Simulation summary

formula; system; functional; remark; result
otherwise H-saturated Si(110); reaction GeCl4(g) → GeCl3* + Cl* (dissociative adsorption) at two bonded surface atoms (bare Si and bare Si), surface cell area 1.25 nm²; rev-vdW-DF2//r2SCAN+rVV10; not checked against measurements; "adsorption energy prior to reaction, negative for binding -0.39 eV; overall reaction energy, from the separated reactants to the product -2.83 eV"
amorphous SiO2 (4.1 OH/nm²); etch step (*O)3Si(OH) + HF(g) → (*O)2SiF(OH) + *OH (HF breaking the Si-O back bond), Si site with initial Si–O bond lengths of 1.59, 1.61, 1.64 and 1.65 Å, cell area 1.45 nm²; RPBE//r2SCAN+rVV10; "not checked against measurements; one patch of a glass that a learned potential made; one site of one small amorphous model; the surface is metastable, as it has a lower form"; "pre-reaction adsorption energy, negative for a bound state -0.43 eV; reaction energy ΔEr from the isolated reactants to the product 0.32 eV; reaction energy ΔE = E(product) − E(separated reactants), most favorable site found -1.25 eV"
bare silicon (001) wafer surface, 2×1 reconstructed; reaction SiH4(g) → SiH3* + H* (dissociative adsorption) at the two atoms of one dimer (bare Ge and bare Ge), surface cell area 2.36 nm²; rev-vdW-DF2//r2SCAN+rVV10; not checked against measurements; "adsorption energy prior to reaction, negative for binding -0.36 eV; overall reaction energy, from the separated reactants to the product -1.31 eV"